Simulation summary

We ran r2SCAN+D3(BJ) on SnPt2S4Se2 (P3m1, trigonal) (+3% strain applied along the [1-100] axis) and found that its average volume per atom is 21.0 Å³/atom. When LiThNTe (R-3m, rhombohedral) is calculated with PET-MAD-S 1.6 (machine-learned potential), the lowest optical phonon frequency at Γ (imaginary shown as negative) is 65.13 cm^-1. We ran SevenNet-0 (machine-learned potential) on ScNi4Zn (F-43m) and found that its lowest optical phonon frequency at Γ (imaginary shown as negative) is 85.80 cm^-1. When BaCu2Ni (R3m) is calculated with DFT (r2SCAN), the density of states N(E) averaged over approximately EF ± 0.2 eV is 0.547 states/eV per atom, the mean Fermi velocity ⟨vF⟩ is 4.948 10⁵ m/s, the intraband plasma frequency ωp (isotropic average) is 4.720 eV, the intraband plasma energy for polarisation parallel to the basal plane is 5.428 eV, the Drude ħω_p (c-axis component) is 2.808 eV and the ⟨ρλ⟩ (orientational average) is 13.11 10⁻¹⁶ Ω m². When K2NaTlI4 (P2/m, monoclinic) is calculated with TASK, the computed band gap Eg is 5.31 eV. When BaAgSb (P-6m2, hexagonal) is calculated with DFT-PBEsol, the elastic stiffness constant C13 is 18.56 GPa, the elastic stiffness constant C33 is 66.29 GPa, the elastic stiffness constant C44 is 21.00 GPa, the Poisson's ratio (Voigt–Reuss–Hill average) is 0.255, the aggregate compressional wave velocity VP is 3.517 km/s and the polycrystalline shear wave velocity is 2.017 km/s. We ran DFT-PBEsol on Mg2Be2SSe3 (P3m1) and found that its computed smallest direct gap is 2.752 eV. We ran hybrid DFT (HSE06) on Sr2Se3 (I41md) (at 1 GPa) and found that its average volume per atom is 27.7 Å³/atom. We ran DFT (r2SCAN) on MgCd2HgSe4 (I-42m, tetragonal) (remark: without LO-TO splitting) and found that its ω_max(Γ) is 282 cm^-1. We ran DFT (r2SCAN) on δ-Pd2Al3 (under 3 GPa pressure) and found that its lowest optical phonon frequency at Γ (imaginary shown as negative) is 154.6 cm^-1. When YZrCu2 (Fm-3m, cubic) is calculated with TM, the average volume per atom is 18.6 Å³/atom. When Ga2AlNSb2 (I-4m2) is calculated with DFT-PBEsol, the average volume per atom is 19.8 Å³/atom. We ran SevenNet-l3i5 (machine-learned potential) on Nb5Bi (Cmmm, orthorhombic) (remark: doubtful: it relaxed to a cell whose proportions differ from the given one's by over 8%) and found that its Hill shear modulus is 17.07 GPa, its E_VRH is 49.41 GPa, its Poisson's ratio (Voigt–Reuss–Hill average) is 0.448, its aggregate compressional wave velocity VP is 4.319 km/s, its polycrystalline shear wave velocity is 1.329 km/s and its elastic Debye temperature θD is 168.1 K. We ran BLYP on Li3PTeSe3 (Cm) (+0.75% biaxial strain in the (100) plane) and found that its E_strain is 0.360 meV/atom and its mean in-plane stress σ∥ (positive = tensile) is 0.338 GPa. When CaAuCuGe2 (I-4m2, tetragonal) is calculated with SevenNet-0 (machine-learned potential), the lowest optical phonon frequency at Γ (imaginary shown as negative) is -32.67 cm^-1. We ran vdW-DF2 on MgPtZn (Pm, monoclinic) and found that its density of states N(E) averaged over approximately EF ± 0.2 eV is 0.324 states/eV per atom.